According to r²SCAN+SOC, electrons in RbSn2Br5 (space group I4/mcm) has a Seebeck coefficient at 300 K (doping 1e+18 per cm³) of -486 μV/K, a Seebeck coefficient at 300 K (doping 1e+19 per cm³) of -288 μV/K, a Seebeck coefficient at 300 K (doping 1e+20 per cm³) of -100 μV/K and a Seebeck coefficient at 300 K (doping 1e+21 per cm³) of -42 μV/K.
At the r²SCAN+SOC level, hole transport in Sc₃GaO₆ (space group #148) shows a Seebeck coefficient at 300 K (doping 1e+18 per cm³) of 734 μV/K, a Seebeck coefficient at 300 K (doping 1e+19 per cm³) of 536 μV/K, a Seebeck coefficient at 300 K (doping 1e+20 per cm³) of 339 μV/K and a Seebeck coefficient at 300 K (doping 1e+21 per cm³) of 156 μV/K.
According to r²SCAN+SOC, hole transport in MgHgS₂ (space group #156) (remark: The undoped crystal's own electrons and holes change the coefficient by 10 μV/K or more up to 10¹⁸ per cm³ at 900 K, and the second set's often at heavier doping and lower temperature too. Those values hang on the gap, and on giving electrons and holes the same relaxation time. r2SCAN usually makes a gap too narrow. HSE06 gives these bands a gap of 1.72 eV) has a Seebeck coefficient at 300 K (doping 1e+18 per cm³) of 583 μV/K, a Seebeck coefficient at 300 K (doping 1e+19 per cm³) of 387 μV/K, a Seebeck coefficient at 300 K (doping 1e+20 per cm³) of 205 μV/K and a Seebeck coefficient at 300 K (doping 1e+21 per cm³) of 62 μV/K.
According to HSE06+SOC, hole transport in CaY₂F₈ (space group #42) (remark: The holes are so heavy that they may hop rather than move in bands, which the calculation assumes) has a Seebeck coefficient at 300 K (doping 1e+18 per cm³) of 805 μV/K, a Seebeck coefficient at 300 K (doping 1e+19 per cm³) of 607 μV/K, a Seebeck coefficient at 300 K (doping 1e+20 per cm³) of 408 μV/K and a Seebeck coefficient at 300 K (doping 1e+21 per cm³) of 208 μV/K.
According to HSE06+SOC, CB electrons in SiNF (space group #31) has a Seebeck coefficient at 300 K (doping 1e+18 per cm³) of -577 μV/K, a Seebeck coefficient at 300 K (doping 1e+19 per cm³) of -379 μV/K, a Seebeck coefficient at 300 K (doping 1e+20 per cm³) of -183 μV/K and a Seebeck coefficient at 300 K (doping 1e+21 per cm³) of -41 μV/K.
At the r²SCAN+SOC level, hole transport in Ba₂Cu₂TeSF₂ (space group #99) shows a Seebeck coefficient at 300 K (doping 1e+18 per cm³) of 523 μV/K, a Seebeck coefficient at 300 K (doping 1e+19 per cm³) of 326 μV/K, a Seebeck coefficient at 300 K (doping 1e+20 per cm³) of 140 μV/K and a Seebeck coefficient at 300 K (doping 1e+21 per cm³) of 58 μV/K.
At the r²SCAN+SOC level, CB electrons in ZrTi₂Ni₂Pd₂As₄ (space group #6) (remark: The undoped crystal's own electrons and holes change the coefficient by 10 μV/K or more up to 10²¹ per cm³ at 300 K, up to 10²¹ at 600 K and up to 10²¹ at 900 K, and the second set's often at heavier doping and lower temperature too. Those values hang on the overlap, and on giving electrons and holes the same relaxation time. r2SCAN can close a real gap) shows a Seebeck coefficient at 300 K (doping 1e+18 per cm³) of -14 μV/K, a Seebeck coefficient at 300 K (doping 1e+19 per cm³) of -15 μV/K, a Seebeck coefficient at 300 K (doping 1e+20 per cm³) of -22 μV/K and a Seebeck coefficient at 300 K (doping 1e+21 per cm³) of -48 μV/K.
At the r²SCAN+SOC level, hole transport in Ba₃Hf₂TiO₉ (space group #164) shows a Seebeck coefficient at 300 K (doping 1e+18 per cm³) of 745 μV/K, a Seebeck coefficient at 300 K (doping 1e+19 per cm³) of 547 μV/K, a Seebeck coefficient at 300 K (doping 1e+20 per cm³) of 350 μV/K and a Seebeck coefficient at 300 K (doping 1e+21 per cm³) of 164 μV/K.
According to r²SCAN+SOC, hole transport in Ca₅Ta₄O₁₅ (space group #165) (remark: The holes are so heavy that they may hop rather than move in bands, which the calculation assumes) has a Seebeck coefficient at 300 K (doping 1e+18 per cm³) of 786 μV/K, a Seebeck coefficient at 300 K (doping 1e+19 per cm³) of 588 μV/K, a Seebeck coefficient at 300 K (doping 1e+20 per cm³) of 390 μV/K and a Seebeck coefficient at 300 K (doping 1e+21 per cm³) of 191 μV/K.
According to r²SCAN+SOC, holes in CaSi7N10 (space group Pc) has a Seebeck coefficient at 300 K (doping 1e+18 per cm³) of 683 μV/K, a Seebeck coefficient at 300 K (doping 1e+19 per cm³) of 484 μV/K, a Seebeck coefficient at 300 K (doping 1e+20 per cm³) of 289 μV/K and a Seebeck coefficient at 300 K (doping 1e+21 per cm³) of 110 μV/K.
At the DFT-HSE06 level, CB electrons in La₄Ga₂O₉ cuspidine shows a Seebeck coefficient at 300 K (doping 1e+18 per cm³) of -407 μV/K, a Seebeck coefficient at 300 K (doping 1e+19 per cm³) of -216 μV/K and a Seebeck coefficient at 300 K (doping 1e+20 per cm³) of -74 μV/K.
At the HSE06+SOC level, electrons in IrSbAs (space group P21/c) shows a Seebeck coefficient at 300 K (doping 1e+18 per cm³) of -486 μV/K, a Seebeck coefficient at 300 K (doping 1e+19 per cm³) of -307 μV/K, a Seebeck coefficient at 300 K (doping 1e+20 per cm³) of -199 μV/K and a Seebeck coefficient at 300 K (doping 1e+21 per cm³) of -100 μV/K.